At the r2SCAN level, Ti5TaNb6 (space group Cmmm) shows a states at the Fermi level per eV per atom of its element (Ti 3d) of 1.10, a states at the Fermi level per eV per atom of its element (Ta 5d) of 0.96 and a states at the Fermi level per eV per atom of its element (Nb 4d) of 1.14.
According to r2SCAN, V6NiIr5 (space group P2/m) has a states at the Fermi level per eV per atom of its element (V 3d) of 1.05, a states at the Fermi level per eV per atom of its element (Ni 3d) of 0.42 and a states at the Fermi level per eV per atom of its element (Ir 5d) of 0.35.
According to r2SCAN, Mg8Pd2In (space group C2/m) has a states at the Fermi level per eV per atom of its element (Pd 4d) of 0.066, a states at the Fermi level per eV per atom of its element (In 5s) of 0.068 and a states at the Fermi level per eV per atom of its element (In 5p) of 0.52.
According to r2SCAN, LaTi2Al20 (space group Fd-3m) has a states at the Fermi level per eV per atom of its element (La 5d) of 0.32, a states at the Fermi level per eV per atom of its element (La 4f) of 0.22, a states at the Fermi level per eV per atom of its element (Ti 3d) of 0.54 and a states at the Fermi level per eV per atom of its element (Al 3p) of 0.19.